With ωB97X-D3(BJ), we obtain for gaseous Co(PF3)2 (name: bis(trifluorophosphine)cobalt) a Hirshfeld charge on the Co atom of -0.07 e, a Hirshfeld charge on each trifluorophosphine ligand of 0.03 e, a Hirshfeld spin population on the Co atom of 1.10 and a Hirshfeld spin population on each trifluorophosphine ligand of -0.05.
With ωB97X-D3(BJ), we obtain for gaseous Co(CO)2(NO)⁻ (doublet, anion of: dicarbonyl(nitrosyl)cobalt) a Hirshfeld charge on the Co atom of -0.14 e, a Hirshfeld charge on each carbonyl ligand of -0.24 e, a Hirshfeld charge on the nitrosyl ligand of -0.38 e, a Hirshfeld spin population on the Co atom of -0.75, a Hirshfeld spin population on each carbonyl ligand of 0.23 and a Hirshfeld spin population on the nitrosyl ligand of 1.29.
With ωB97X-D3(BJ), we obtain for gaseous Co(EtCp)2 (name: bis(ethylcyclopentadienyl)cobalt) a Hirshfeld charge on the Co atom of 0.11 e, a Hirshfeld charge on each ethylcyclopentadienyl ligand of -0.06 e, a Hirshfeld spin population on the Co atom of 0.86 and a Hirshfeld spin population on each ethylcyclopentadienyl ligand of 0.07.
With ωB97X-D3(BJ), we obtain for gaseous Co(NO)⁻ (doublet, anion of: nitrosylcobalt) a Hirshfeld charge on the Co atom of -0.50 e, a Hirshfeld charge on the nitrosyl ligand of -0.50 e, a Hirshfeld spin population on the Co atom of 2.61 and a Hirshfeld spin population on the nitrosyl ligand of -1.61.
Calculations on gaseous CoI(CO)3⁻ (doublet, anion of: tricarbonyliodocobalt) with ωB97X-D3(BJ) yield a Hirshfeld charge on the Co atom of -0.12 e, a Hirshfeld charge on the I atom of -0.47 e, a least positive Hirshfeld charge on one carbonyl ligand of -0.15 e, a most positive Hirshfeld charge on one carbonyl ligand of -0.10 e, a Hirshfeld spin population on the Co atom of 1.04 and a Hirshfeld spin population on the I atom of 0.06.
Calculations on gaseous CoCl2⁺ (quintet, cation of: cobalt dichloride) with ωB97X-D3(BJ) yield a Hirshfeld charge on the Co atom of 0.78 e, a Hirshfeld charge on each Cl atom of 0.11 e, a Hirshfeld spin population on the Co atom of 3.00 and a Hirshfeld spin population on each Cl atom of 0.50.
With ωB97X-D3(BJ), we obtain for gaseous Co(SiH3)(CO)4⁺ (doublet, cation of: tetracarbonyl(silyl)cobalt) a Hirshfeld charge on the Co atom of 0.06 e, a Hirshfeld charge on the silyl ligand of 0.16 e, a least positive Hirshfeld charge on one carbonyl ligand of 0.19 e, a most positive Hirshfeld charge on one carbonyl ligand of 0.20 e, a Hirshfeld spin population on the Co atom of 1.01 and a Hirshfeld spin population on the silyl ligand of -0.07.
With ωB97X-D3(BJ), we obtain for gaseous CoCl2(PMe3) (name: dichloro(trimethylphosphine)cobalt) a Hirshfeld charge on the Co atom of 0.27 e, a Hirshfeld charge on each Cl atom of -0.32 e, a Hirshfeld charge on the trimethylphosphine ligand of 0.37 e, a Hirshfeld spin population on the Co atom of 2.62, a lowest Hirshfeld spin population on one Cl atom of 0.12 and a highest Hirshfeld spin population on one Cl atom of 0.14.
With ωB97X-D3(BJ), we obtain for gaseous CoF2Cl⁻ (quartet, anion of: chlorodifluorocobalt) a Hirshfeld charge on the Co atom of 0.30 e, a Hirshfeld charge on each F atom of -0.42 e, a Hirshfeld charge on the Cl atom of -0.45 e, a Hirshfeld spin population on the Co atom of 2.71, a Hirshfeld spin population on each F atom of 0.10 and a Hirshfeld spin population on the Cl atom of 0.08.
With ωB97X-D3(BJ), we obtain for gaseous Co(SiH3)(CO)2⁺ (doublet, rearranged, cation of: dicarbonyl(silyl)cobalt) a Hirshfeld charge on the Co atom of 0.19 e and a Hirshfeld spin population on the Co atom of 1.22.
With ωB97X-D3(BJ), we obtain for gaseous Co(CO)(NO)(PF3) (name: carbonyl(nitrosyl)(trifluorophosphine)cobalt) a Hirshfeld charge on the Co atom of 0.05 e, a Hirshfeld charge on the carbonyl ligand of 0.01 e, a Hirshfeld charge on the nitrosyl ligand of -0.15 e and a Hirshfeld charge on the trifluorophosphine ligand of 0.08 e.
Calculations on gaseous CoBr⁻ (quartet, anion of: cobalt monobromide) with ωB97X-D3(BJ) (remark: a ground state's spin is unsure) yield a Hirshfeld charge on the Co atom of -0.49 e, a Hirshfeld charge on the Br atom of -0.51 e, a Hirshfeld spin population on the Co atom of 2.90 and a Hirshfeld spin population on the Br atom of 0.10.
With ωB97X-D3(BJ), we obtain for gaseous CoFCl⁻ (triplet, anion of: chlorofluorocobalt) a Hirshfeld charge on the Co atom of -0.10 e, a Hirshfeld charge on the F atom of -0.44 e, a Hirshfeld charge on the Cl atom of -0.46 e, a Hirshfeld spin population on the Co atom of 1.92, a Hirshfeld spin population on the F atom of 0.04 and a Hirshfeld spin population on the Cl atom of 0.04.
Calculations on gaseous Co(CO)(NO)⁺ (doublet, cation of: carbonyl(nitrosyl)cobalt) with ωB97X-D3(BJ) yield a Hirshfeld charge on the Co atom of 0.51 e, a Hirshfeld charge on the carbonyl ligand of 0.25 e, a Hirshfeld charge on the nitrosyl ligand of 0.24 e, a Hirshfeld spin population on the Co atom of 1.87, a Hirshfeld spin population on the carbonyl ligand of 0.00 and a Hirshfeld spin population on the nitrosyl ligand of -0.87.
Calculations on gaseous CoCl2(tmeda) (name: dichloro(tetramethylethylenediamine)cobalt) with ωB97X-D3(BJ) yield a Hirshfeld charge on the Co atom of 0.26 e, a Hirshfeld charge on each Cl atom of -0.36 e, a Hirshfeld charge on the tetramethylethylenediamine ligand of 0.47 e, a Hirshfeld spin population on the Co atom of 2.66, a Hirshfeld spin population on each Cl atom of 0.10 and a Hirshfeld spin population on the tetramethylethylenediamine ligand of 0.14.
With ωB97X-D3(BJ), we obtain for gaseous Co(CO)(NO)(NCMe)⁺ (doublet, cation of: (acetonitrile)(carbonyl)(nitrosyl)cobalt) a Hirshfeld charge on the Co atom of 0.36 e, a Hirshfeld charge on the carbonyl ligand of 0.18 e, a Hirshfeld charge on the nitrosyl ligand of 0.14 e, a Hirshfeld charge on the acetonitrile ligand of 0.31 e, a Hirshfeld spin population on the Co atom of 1.84 and a Hirshfeld spin population on the carbonyl ligand of 0.00.